First-principles data

Within LAK ΔSCF on r2SCAN geometries, an O atom (neighbours Ga at 1.85 Å (which has 4 O), Ga at 1.93 Å (5 O), Zn at 2.12 Å (4 O), In at 2.25 Å (6 O); 3.6 Å from the defect) at an O vacancy (charge 0; the missing O was bonded to 2 In and 1 Ga; nearest metals In at 1.7 Å, In at 1.8 Å, Ga at 2.2 Å, Ga at 2.9 Å and In at 3.4 Å) in a-InGaZnO4 at a low density of 5.24 g/cm³ (remark: not checked against measurements; a learned potential made the glass) is found to have an O 1s core-level shift (CLS) from the mean O binding energy in the pristine film of -0.05 eV.